First-principles data

Within DFT-HSE06, Mn$_6$NiMg$_7$O$_{14}$ [R-3] is found to have a maximum local moment m$_{max}$ of 4.24 μB, a saturation magnetization of 0.00 T and an energy gain of the FM state over the most stable alternative spin configuration of -40 meV per magnetic atom.

CrNi$_2$CuO$_6$ [P2$_1$/m] was studied in r2SCAN+U (remark: the magnetic order is undecided), where its maximum local moment m$_{max}$ equals 1.67 μB and its magnitude of the spin polarization at the Fermi level equals 100 %.

Within DFT-r2SCAN, In$_2$Ir$_3$NiCo [P6$_3$/mmc] is found to have a maximum local moment m$_{max}$ of 2.12 μB, a saturation magnetization of 0.49 T, a magnitude of the spin polarization at the Fermi level of 41 % and an energy gain of the FM state over the most stable alternative spin configuration of 21 meV per magnetic atom.

Al$_3$Cu$_4$Ni$_4$Co$_9$Y$_4$ [P6/mmm] was studied in DFT-r2SCAN (remark: the magnetic order is undecided), where its maximum local moment m$_{max}$ equals 1.75 μB, its saturation magnetization equals 0.00 T, its magnitude of the spin polarization at the Fermi level equals 0.00 % and its energy gain of the FM state over the most stable alternative spin configuration equals -10.3 meV per magnetic atom.